RPA@r2SCAN gives CdSnS (space group P3m1, #156) an energy of formation of -0.24 eV/atom.

DFT-PBEsol gives BaLaNO (space group R3m) a mean electron mass of 0.76 m_e.

DFT-PBEsol predicts that perovskite-type Mn4C (space group Pm-3m) (+3.6% uniaxial strain along [001], other dimensions held) (remark: doubtful) has a density of states within about 0.2 eV of the Fermi level of 0.834 states/eV per atom, a largest spin moment on one atom of 3.266 μB, a magnetocrystalline anisotropy (positive for an easy axis) of -0.016 meV/atom, a magnetocrystalline anisotropy per volume (positive for an easy axis) of -0.234 MJ/m³, an orbital moment of the most magnetic element of 0.021 μB and an energy relative to the unstrained cell of 19.80 meV/atom.

DFT (r2SCAN) predicts that MgPt2Ni (space group P4/mmm, #123) (spins alternating (100) planes) has a density of states within about 0.4 eV of the Fermi level of 0.772 states/eV per atom and a largest spin moment on one atom of 0.842 μB.